Computed values

When the neutral V_Al defect in Al2SSe2 (space group I41md) (30-atom supercell, referenced to the pure elements) is calculated with r²SCAN+D4, the energy of formation is 4.06 eV.

When a neutral S vacancy in Mn3Sn2S2 (space group R-3m) (28-atom cell, from the pure elements) is calculated with TM (remark: doubtful: it includes the strain energy of another functional's geometry), the energy of formation is 3.47 eV.

When the neutral Cr_Sc defect in CrIn2S6Sc (space group R3) (40-atom supercell, referenced to the pure elements) is calculated with r2SCAN, the energy of formation is 3.11 eV.

When a neutral Ge-on-Te antisite in a sheet of GeTe (32-atom cell, Te-rich) is calculated with r²SCAN+D3(BJ)-ATM, the energy of formation is 1.40 eV.